Formula & Method & Remark & Minimum energy thermochemically required for the reaction at 0 K [eV] \\
\hline
gas-phase dissociative ionization e⁻ + PH2(OSiMe3) → PH2 + OSiMe3⁺ (rearranged) + 2 e⁻ & CCSD(T)//ωB97X-D3(BJ) & not checked against measurements & 10.00 \\
gas-phase dissociative electron attachment e⁻ + SbCl2(OEt) → SbCl(OEt) + Cl⁻ & B2GP-PLYP-D3(BJ)//ωB97X-D3(BJ) & not checked against measurements & 0.02 \\
gas-phase dissociative electron attachment e⁻ + GeMe(NMe2) → GeMe + NMe2⁻ & ωB97M-V//ωB97X-D3(BJ) & not checked against measurements & 2.77 \\
the gas-phase dissociative electron attachment e⁻ + SiOI2 → SiI2 + O⁻ & ωB97M-V//ωB97X-D3(BJ) & not checked against measurements & 3.94 \\
gas-phase dissociative electron attachment e⁻ + Hf(NMe2)2(OMe) → Hf(NMe2)2 + OCH3⁻ & r2SCAN-D4//ωB97X-D3(BJ) & not checked against measurements & 3.75 \\
CBr + O⁺ + 2e⁻ channel in the electron ionization of gas-phase COBr & CCSD(T)//ωB97X-D3(BJ) & not checked against measurements & 21.01 \\
gas-phase dissociative electron attachment e⁻ + YH(OMe)2 → Y(OMe)2 + H⁻ & B2GP-PLYP-D3(BJ)//ωB97X-D3(BJ) & not checked against measurements & 2.29 \\
gas-phase ion-pair formation e⁻ + IrCp(CO)(PMe3) → IrCp(PMe3)⁻ + CO⁺ + e⁻ & B2GP-PLYP-D3(BJ)//ωB97X-D3(BJ) & not checked against measurements & 16.57 \\